DFT results

PBEsol on HSE06 geometries run on diamond-cubic Ge [Fd-3m], Ga on Ge's site next to S on Ge's site, at the measured lattice, charge 0, spin 1/2, about C3v symmetry, nucleus: S with 3 Ge at 2.48 to 2.49 Å and 1 Ga at 2.52 Å, part of the defect, 2.48 Å from the atom with the most spin (remark: the cell is far too small for this state; sensitive to the k-mesh) finished: e²Qq/h of ³³S = 7.68 MHz, net unpaired spin inside the atomic Voronoi polyhedron = 0.049 electrons